DFT results

* Sn impurity in Cu at 380 °C and −0.8 GPa: PBEsol energies in the five-frequency model (remark: positive pressure is hydrostatic tension) diffusion activation energy Q_solute 1.83 eV
* Pb in Ag at 295 °C and −0.3 GPa: PBEsol energies in the five-frequency model (remark: positive pressure is hydrostatic tension) diffusion activation energy Q_solute 1.56 eV
* Tl in Cu at 250 °C: PBEsol energies in the five-frequency model diffusion activation energy Q_solute 1.77 eV
* Sb impurity in Ag at 390 °C and −1 GPa: PBEsol energies in the five-frequency model (remark: positive pressure is hydrostatic tension) diffusion activation energy Q_solute 1.67 eV
* Sb impurity in Cu at 300 °C and +1.5 GPa: PBEsol energies in the five-frequency model (remark: positive pressure is hydrostatic tension) diffusion activation energy Q_solute 1.65 eV
* Cu impurity in Rh at 770 °C: PBEsol energies in the five-frequency model diffusion activation energy Q_solute 3.95 eV